PET-OMAD-S (machine-learned potential) gives ordered In0.5Al0.5AsN2 [P3m1] an E_form of 0.19 eV/atom.

GGA-PBEsol gives TiO2 [Pnma] a lattice parameter a of 5.922 Å, a b of 3.724 Å, a cell length c of 9.013 Å, a mass per unit volume of 2.668 g/cm3, an average nearest-neighbour interatomic distance of 1.826 Å and a shortest bond length from Ti to its first coordination sphere of 1.772 Å. Experiment gives TiO2 (rutile, P42/mnm) a density of 4.26 g/cm³ (specific gravity).